First-principles data

- Sn$_3$ScMg$_2$ (Cmmm, orthorhombic): r2SCAN length of lattice vector a 4.513 Å, unit cell dimension b 14.46 Å, cell parameter along the c axis 4.217 Å, ρ$_{calc}$ 5.428 g/cm3, average nearest-neighbor distance 3.088 Å, minimum atomic pair distance r$_{min}$ 3.088 Å
- ordered In$_{0.5}$Ga$_{0.5}$As$_{0.25}$Sb$_{0.75}$ (P3m1, trigonal), (11-20) face, 4.4 Å slab: LDA theoretical bandgap energy 1.43 eV
- K3CrH6 (Fm-3m): PBEsol+DMFT largest persistent d-electron local moment in the paramagnet 3.301 μ_B, max. d-shell μ$_{inst}$ 3.477 μ_B
- Ga$_3$Co$_2$RhZr$_3$, (10-10)-oriented slab, roughly 12 angstroms thick, using the ordered phase's crystallographic axes, outermost cobalt atoms replaced by manganese: PBEsol electronic density of states near the Fermi level (within about 0.2 eV) 0.848 states/eV per atom, electron spin polarization in an energy window around E$_F$ -2.40 %